First-principles data

Q: What does HSE06 ΔSCF on r2SCAN+rVV10 geometries give for a surface Ga atom (bonded to 3 N, and to Cl of the adsorbate; 0.1 Å below the adsorbate-free surface's top heavy atom) beside reacted AlCl3 (split into AlCl2 (on Ga and N) and Cl (on Ga)) on clean (10-10) surface of GaN (adsorbed at a surface density of 1.01 × 10¹⁴ per cm²) (remark: its lab check passed, but had no case like this; its calibration, in a metal, may not carry over; other products may be lower)?
A: The Ga 2p3/2 core-level binding energy (CLBE, from the surface's pre-adsorption vacuum level, aligned to one measured peak) is 1122.60 eV.

Task: estimate the PBEsol ΔSCF on r2SCAN+rVV10 geometries result for a surface Ga atom (bonded to 3 O, and to Br of the adsorbate; 0.1 Å below the adsorbate-free surface's top heavy atom; Ga-O 1.76 to 1.87 Å, Ga-adsorbate Br 2.57 Å) beside reacted HBr (split into Br (on Ga) and H (on O)) on bare β-Ga2O3(010) (coverage 0.73 per nm²) (remark: its lab check passed, but had no case like this; the surface is metastable, as it has a lower form; its calibration, in a metal, may not carry over; other products may be lower).
Answer: Ga 2p3/2 core-level binding energy (CLBE, from the surface's pre-adsorption vacuum level, aligned to one measured peak) 1123.07 eV